Computed values

wurtzite gallium mononitride (space group No. 186), Pd-on-Ga substitution, charge -1, spin 1, about Cs symmetry, nucleus: Ga with 4 N at 1.90 to 1.96 Å, 3.24 Å from the atom with the most spin, mean of 2 alike / HSE06 (remark: the isotropic part lacks core polarization) / ⁶⁹Ga principal hyperfine coupling constant (smallest in magnitude) -16.3 MHz / ⁶⁹Ga principal hyperfine coupling constant (second largest in magnitude) -17.4 MHz / gallium-69 hyperfine parameter along the principal axis of strongest coupling -18.3 MHz
monoclinic gallium sesquioxide, Fe-on-Ga substitution next to a N-on-O substitution, charge +1, spin 5/2, on the Ga site with 6 O at a mean 2.00 Å and the O site with 3 Ga at a mean 1.87 Å, about Cs symmetry, nucleus: Ga with 6 O at 1.93 to 2.07 Å, 3.07 Å from the atom with the most spin, mean of 2 alike / HSE06 (remark: the isotropic part lacks core polarization) / ⁶⁹Ga principal hyperfine coupling constant (smallest in magnitude) 2.70 MHz / ⁶⁹Ga principal hyperfine coupling constant (second largest in magnitude) 2.98 MHz / gallium-69 hyperfine parameter along the principal axis of strongest coupling 4.98 MHz